DFT results

r2SCAN on r2SCAN+rVV10 geometries gives one H2 molecule in standard-density a-SiO2 network prepared by the bond-switch technique (remark: the same calculation in r2SCAN+rVV10 missed its lab check on average over such films; the glass is a bond-switching model; in some cells what the saddle joins is unconfirmed) an energy barrier for permeation from the gas phase to the highest saddle point on the most favourable path through the glass, median across 5 simulation cells of 0.25 eV and a median migration energy Em of 5 model cells (deepest site to the peak of the lowest-barrier path across the glass) of 0.31 eV.

DD-PBE0 gives a-InGaZnO4 with interstitial O (at a site where it rests at charge 0 as a peroxide ion, with O bonded to Zn at 2.05 Å, Ga at 2.07 Å, and O bonded to Ga at 1.95 Å, Zn at 2.10 Å, In at 2.28 Å, Fermi level at the conduction band minimum, against ½O2) (remark: a learned potential made the glass; not checked against measurements, and a related check on crystals missed; a single hole may be bound too weakly; one site in one model) a defect formation energy E^f[X^q] for q = -1 of -0.40 eV.

r2SCAN on r2SCAN+rVV10 geometries predicts that a surface O atom (bonded to Hf, and to Si of the adsorbate; 0.1 Å above the adsorbate-free surface's top heavy atom) beside reacted Si(nPr)Cl3 (split into C3H7Cl2Si (on Hf and O) and Cl (on Hf)) on hydroxylated m-HfO2(-111) with terminal and bridging OH coverages of 2.3 and 2.3 nm⁻² (at a coverage of 0.76/nm²) (remark: other products may be lower) has a Q_Bader of O (ground state) of -1.49 e and an O Bader charge (core-hole state, incl. hole charge) of -0.86 e.

r2SCAN on r2SCAN+rVV10 geometries predicts that a surface Ru atom (bonded to 9 Ru, and to C and Ni of the adsorbate; 0.1 Å above the adsorbate-free surface's top heavy atom; one of 2 alike) beside the adsorbed product of the step Ni(CO)4 → Ni(CO)3* + CO* on clean Ru(0001) (at a coverage of 0.99/nm²) (remark: the product may have lower forms) has a Q_Bader of Ru (ground state) of 0.06 e and a Ru Bader charge (core-hole state, incl. hole charge) of -0.24 e.

r2SCAN+rVV10//rev-vdW-DF2 predicts that the CHC/Mo(321) adsorption system (remark: the same calculation in rev-vdW-DF2 missed its lab check) has a ΔEf [CH4(g)/H2(g) reference] of 1.26 eV.

ωB97M(2)//PBE0-D3(BJ) predicts that the gas-phase reaction SiMe3(OtBu) → SiMe3(OH) + Me2C=CH2 (remark: not checked against measurements) has an enthalpy of activation, ΔH‡, at T = 298 K for one step of 241.0 kJ/mol.

binary-encounter-Bethe (BEB) theory on Hartree-Fock orbitals with an ωB97M-V threshold gives gaseous TaF2(OH) (name: difluoro(hydroxo)tantalum) (remark: not checked against measurements; Hartree-Fock's electronic state may differ from DFT's) a total electron impact ionisation cross-section at 50 eV of 7.07 Å², a total electron impact ionisation cross-section at 70 eV of 7.81 Å², a total electron impact ionisation cross-section at 100 eV of 7.98 Å², a total electron impact ionisation cross-section at 200 eV of 6.89 Å², a total electron impact ionisation cross-section at 500 eV of 4.38 Å² and a total electron impact ionisation cross-section at 1000 eV of 2.74 Å².